DFT results

PET-OMAD-S (machine-learned potential) run on palladium (No. 225), (001) face, 7.8-Å-thick slab finished: E_surf = 1.77 J/m^2 [measured: Pd (fcc, Fm-3m): mean surface energy = 2.1 J/m²]
DFT-PBEsol run on ZrVNi₄ (No. 12), (100) face, 3.9-Å-thick slab finished: mean NN distance = 2.466 Å, slab thickness d between the centres of the outermost atoms = 2.597 Å, separation of the closest pair of atoms = 2.415 Å
DFT-PBEsol run on GaVC₂ (No. 160) finished: calculated width of the largest electronic gap close to E_F = 0.567 eV, calculated energy separation between the highest filled and lowest empty states = 0.567 eV
DFT-PBEsol run on indium monoselenide (No. 58), (010) face, 5.5-Å-thick slab finished: E_surf = 0.43 J/m^2
DFT-PBE run on cubic indium(III) arsenide (No. 216), V_In⁰, 32-atom host supercell, As-rich regime finished: formation enthalpy = 2.51 eV
MACE-MPA-0 (machine-learned potential) run on Ni₂AlAs (No. 26), (010) face, 11.4-Å-thick slab finished: E_surf = 0.87 J/m^2
PBEsol+D3(BJ) run on ordered In₀.₇₅Ga₀.₂₅P (No. 156), V_P⁰ (site 3 of 8), calculated in a cell of 48 atoms (remark: doubtful: the moment doesn't fit the electron count, so bands are partly filled on this k-mesh) finished: net spin magnetic moment per cell = 0.556 μ_B, largest atomic spin magnetic moment = 0.055 μ_B
DFT (LDA) run on scandium, (111) thin film, ca. 8 Å thick, outermost scandium exchanged for zirconium finished: work function φ = 4.60 eV
TPSS run on lithium iodide (No. 186), (101̄0) face, 11.9-Å-thick slab finished: electron affinity = 1.94 eV [measured: LiI (Fm-3m): electron affinity = 1.4 eV]
DFT-PBEsol run on InGaS₃ (No. 155), Sn_In, 1 of 6 replaced finished: calculated energy separation between the highest filled and lowest empty states = 0.000 eV
PBE+D3(BJ) run on MoReS₄ (No. 12), isolated sheet, layer number N = 1 finished: mean NN distance = 2.391 Å, z_max − z_min of the atomic positions = 3.306 Å, lattice constant a = 3.100 Å, length of lattice vector b = 5.490 Å
DFT-HSE06 run on GaAlAs2 (R3m), (11-20) surface, 8.0 Å film finished: calculated energy band gap = 1.74 eV